Ca/Ti co-substituted wurtzite Al0.67Sc0.33N with cation-site fractions of 8.33% Ca and 8.33% Ti, fully relaxed, single Al24Sc16Ti4Ca4N48 SQS, single domain; r2SCAN meta-GGA (remark: the same calculation in r2SCAN+rVV10 missed its lab check; functionals disagree widely); effective thin-film piezoelectric constant d33,f, clamped in plane, along c: 16.77 pm/V
polar orthorhombic ZrO2 (space group 29) with cation-site Y at 12.5% and compensating O vacancies on 3.12% of the O sublattice, coherently strained (001) film, -2% biaxial, disorder represented by one Zr28Y4O62 quasirandom cell, single ferroelectric domain, 1-axis long, 3-axis parallel to the fluorite-referenced polarization; r2SCAN meta-GGA (remark: not checked against measurements; a more distorted form of the stress-free polar phase is lower; linear only in small strains; functionals disagree widely); piezoelectric strain coefficient d33,f of a clamped thin film, normal to the film plane: 0.69 pm/V
polar orthorhombic HfO2 (space group 29) with cation-site Ba at 6.25% and compensating O vacancies on 3.12% of the O sublattice, coherently strained (111) film, +2% biaxial, disorder represented by one Hf30Ba2O62 quasirandom cell, single ferroelectric domain, 1-axis long, 3-axis parallel to the fluorite-referenced polarization; DFT-LDA (remark: not checked against measurements; functionals disagree widely); piezoelectric strain coefficient d33,f of a clamped thin film, normal to the film plane: 0.96 pm/V
polar orthorhombic (Pca21) HfO2 with Al on 6.25% of the cation sites and W on 3.12% of the cation sites, stress-free, one quasi-random Hf29Al2WO64 cell, single domain, axis 1 the long one and 3 along the polarization as counted from fluorite; GGA-PBEsol (remark: not checked against measurements); effective thin-film piezoelectric constant d33,f, clamped in plane, along c: -4.29 pm/V
polar orthorhombic (Pca21) Hf0.5Zr0.5O2 with Ti on 12.5% of the cation sites, (111) film at +2% biaxial strain, one quasi-random Hf14Zr14Ti4O64 cell, single domain, axis 1 the long one and 3 along the polarization as counted from fluorite; GGA-PBEsol (remark: not checked against measurements); piezoelectric strain coefficient d33,f of a clamped thin film, normal to the film plane: -4.49 pm/V
Ge-doped polar orthorhombic Hf0.75Zr0.25O2 (Pca2₁) with Ge on 6.25% of cation sites, fully relaxed (zero stress), one Hf23Zr7Ge2O64 SQS realization, single ferroelectric domain, Voigt axes 1 ∥ long lattice vector and 3 ∥ P counted from fluorite; r2SCAN+rVV10 (remark: not checked against measurements); effective thin-film piezoelectric constant d33,f, clamped in plane, along c: -4.46 pm/V
wurtzite GaN with Ca on 8.33% of the cation sites and Ti on 8.33% of the cation sites, (0001) film at 0% biaxial strain, one quasi-random Ga40Ca4Ti4N48 cell, single domain; r2SCAN+rVV10 (remark: this method missed its lab check); piezoelectric strain coefficient d33,f of a clamped thin film, normal to the film plane: 3.72 pm/V
Ca/Si co-substituted wurtzite GaN with cation-site fractions of 16.7% Ca and 16.7% Si, (0001) film, ε_xx = ε_yy = 0%, single SQS cell (Ga32Ca8Si8N48), single ferroelectric domain; DFT-LDA (remark: the same calculation in r2SCAN+rVV10 missed its lab check); piezoelectric strain coefficient d33,f of a clamped thin film, normal to the film plane: 3.06 pm/V